Computed values

Compound, Case, Theory, Remark, ΔE_ads before reaction (negative if bound) [eV], "Overall reaction energy, from separated reactants to separated products [eV]", "Reaction energy at the most stable site found, from separated reactants to separated products [eV]", "Energy of reaction from isolated reactants to adsorbed products, before any product desorbs [eV]", Product desorption energy [eV]
"hydroxylated (101) surface of α-cristobalite SiO2, 4.9 OH nm⁻², all single silanols", "reaction O-Cu(hfac)* + N2H4 → O-Cu(NHNH2)* + Hhfac (co-reactant's ligand exchange; following O-H* + Cu(hfac)2 → O-Cu(hfac)* + Hhfac; the grafted Cu is bonded to one O of the surface), 1.63 nm² supercell", rev-vdW-DF2//r²SCAN+rVV10, not checked against measurements, -1.45, -0.07, -0.16, -0.26, 0.19